Computed values

Q: What does DD-r2SCAN give for Mn on Si's site in diamond cubic Si in Fd-3m (net spin 4 μB at charge -1 and 5 μB at charge -2) (remark: such values missed their lab check)?
A: The E_rel (q = -1, from the q = -2 geometry) is 0.10 eV, the Huang–Rhys factor in charge state -1, starting from the geometry of charge state -2 is 5.1, the effective vibrational energy ħΩ of the charge -1 state along the -1/-2 configuration coordinate is 19 meV, the E_rel (q = -2, from the q = -1 geometry) is 0.10 eV, the Huang–Rhys factor in charge state -2, starting from the geometry of charge state -1 is 5.1 and the effective vibrational energy ħΩ of the charge -2 state along the -1/-2 configuration coordinate is 19 meV.

Task: estimate the r2SCAN+rVV10//rev-vdW-DF2 result for the reaction BF* + H* → HF* + B* on Mo(321) (remark: not checked against measurements).
Answer: reaction energy for separately adsorbed reactants and products 1.71 eV

Q: What does PBE0-D3(BJ) give for gaseous Zr(NH2)(OMe)3?
A: The total dipole moment is 0.39 D, the highest occupied molecular orbital (HOMO) energy is -6.77 eV, the calculated HOMO/LUMO gap, ΔEH-L is 6.44 eV, the zero-point vibrational correction is 388.7 kJ/mol, the molar entropy under standard conditions of pressure, 298 K is 512 J/(mol K) and the harmonic IR peak position of the most intense band is 1210 cm⁻¹.

Task: estimate the HSE06 ΔSCF on r2SCAN+rVV10 geometries result for a surface O atom (bonded to H and Ga, and to Ga of the adsorbate; 0.3 Å below the adsorbate-free surface's top heavy atom) beside the adsorbed product of the step O-H* + GaMe3 → O-GaMe2* + CH4 on hydroxylated (010) face of beta-Ga2O3 bearing 5.8 terminal and 5.8 bridging OH groups per square nanometer (areal coverage of 0.73 per square nanometer) (remark: its lab check passed, but had no case like this; the product may have lower forms).
Answer: O 1s binding energy (referenced to the vacuum level of the adsorbate-free surface, calibrated to one measured line) 537.45 eV and XPS chemical shift of O 1s from the substrate component 1.69 eV

Task: estimate the scalar-relativistic Hartree-Fock result for an isolated Y⁰–Zr⁰ atom pair (head-on impact, CM-frame energies, lowest electronic state obtained) (remark: not checked against measurements).
Answer: minimum internuclear distance at a collision energy of 1000 eV 0.649 Å and minimum internuclear distance at a collision energy of 3000 eV 0.4647 Å

Q: What does HSE06 give for an As dopant on an Al site in α-Al2O3 in No. 167 (q = +1, S = 1/2, approximately C3 symmetry) (remark: this charge is never the stable one)?
A: The N↑ − N↓ summed over all Al atoms is 0.01 electrons, the N↑ − N↓ summed over all As atoms is 0.28 electrons and the N↑ − N↓ summed over all O atoms is 0.70 electrons.

Q: What does r2SCAN+rVV10 give for bis(ethylcyclopentadienyl)ruthenium adsorbed on a full inhibitor layer of methanesulfonic acid (bound by MeSO3H + NH2* → CH3SO3* + NH3; 3.4 per nm²), less one molecule per cell, on amorphous Si3N4 with surface densities of 4.3 NH2 and 4.3 NH per nm² (simulation cell cross-section 1.16 nm²) (remark: not checked against measurements; one patch of a glass that a learned potential made; the slab has a lower form)?
A: The adsorption energy of the intact molecule, negative when bound is -0.89 eV.

Task: estimate the r2SCAN-D4//ωB97X-D3(BJ) result for gaseous Mo(N2) (name: (dinitrogen)molybdenum) (remark: not checked against measurements).
Answer: adiabatic IE 6.60 eV, VEA 0.32 eV, EA_ad 0.32 eV and anion VDE 0.33 eV